First-principles data

[r2SCAN] LaPdPtZn in R3m: states at the Fermi level = 0.36 per eV per atom
[r2SCAN] In5ZrSc4 in #123: volume = 22.2 Å³/atom
[r2SCAN] AlInScY in #216: formation energy = -0.46 eV/atom
[r2SCAN+U] PdCoLa2O6 in #14: largest spin moment within a sphere = 2.51 μB, best other order less best altermagnet = -12 meV per magnetic atom